First-principles data

formula & symmetry & system & theory & remark & specific surface energy [J/m²] \\
\hline
palladium selenide Pd₃Se & No. 63 & (110) face, 4.5 Å film & PET-MAD-S 1.6 (machine-learned potential) & - & 1.1 \\
InBi intermetallic & No. 129 & (101) face, 6.9 Å film & r2SCAN meta-GGA & doubtful: it includes the strain energy of another functional's geometry & 0.3 \\
InAuAs2 & C2/m & (010) surface, 7.4 Å film & HISS & doubtful: it includes the strain energy of another functional's geometry & 0.8 \\
K2AuAgO4 & Amm2 & (010) surface, 8.6 Å film & DFT-LDA & doubtful: it includes the strain energy of another functional's geometry & 0.3 \\
Zr₅Mo intermetallic & No. 123 & (101) face, 6.4 Å film & r2SCAN meta-GGA & - & 1.8 \\
Ti₄TaRu₅ intermetallic & No. 123 & (110) face, 6.5 Å film & r2SCAN meta-GGA & - & 2.7 \\
ZrPtGe & Pnma & (001) surface, 7.7 Å film & MACE-MPA-0 (machine-learned potential) & - & 1.9 \\
BaZn2Al5 & Immm & (100) surface, 6.3 Å film & DFT (PBEsol) & - & 0.8 \\
Sc₄InC₂S(112̄0) slab & No. 187 & 6.7 Å film & HISS & doubtful: it includes the strain energy of another functional's geometry & 1.6 \\
SrAuSbTe₃(010) slab & No. 11 & 8.8 Å film & r2SCAN meta-GGA & - & 0.3 \\
LaYGa₂ intermetallic & No. 123 & (110) face, 5.1 Å film & PET-OMat-S (machine-learned potential) & - & 0.9 \\
FeNi5 & Cmmm & (010) surface, 10.4 Å film & MEAM (force field) & - & 2.0 \\
PdCu₂ intermetallic & No. 139 & (001) face, 4.5 Å film & DFT-LDA & doubtful: it includes the strain energy of another functional's geometry & 2.1 \\
Ti2Ni3Si4 & Cmce & (110) surface, 9.4 Å film & PET-OMat-S (machine-learned potential) & - & 1.8 \\
gallium oxide GaO & No. 44 & (110) face, 11.5 Å film & PET-OMAD-S (machine-learned potential) & - & 1.8 \\
Ca2Ir2InSn3 & Cm & (010) surface, 10.8 Å film & r2SCAN meta-GGA & - & 1.2 \\
Pt₃Ag intermetallic & No. 166 & (112̄0) face, 6.9 Å film & r²SCAN+SOC & doubtful: it includes the strain energy of another functional's geometry & 1.9 \\
MAX-phase Ti₂GaC(101̄0) slab & - & 13.2 Å film & DFT (PBEsol) & - & 2.8 \\
tantalum niobium phosphide Ta₂NbP₃ & No. 155 & (101̄0) face, 8.2 Å film & r2SCAN meta-GGA & - & 2.6 \\
scandium selenide Sc₂Se & No. 62 & (100) face, 3.6 Å film & DFT-LDA & doubtful: it includes the strain energy of another functional's geometry & 1.2 \\
cadmium zinc telluride CdZn₂Te₃ & No. 36 & (100) face, 6.6 Å film & r²SCAN+SOC & doubtful: it includes the strain energy of another functional's geometry & 0.3 \\
magnesium vanadium aluminum carbide MgV₄AlC₂ & No. 187 & (112̄0) face, 7.3 Å film & HSE06 hybrid DFT & doubtful: it includes the strain energy of another functional's geometry & 2.7 \\
Cs2CeCl6 & P-3m1 & (0001) surface, 6.0 Å film & MACE-MPA-0+D3(BJ) (machine-learned potential) & - & 0.2 \\
Ni5Ga2Si & I4/mmm & (100) surface, 5.4 Å film & r²SCAN+rVV10 & doubtful: it includes the strain energy of another functional's geometry & 2.0 \\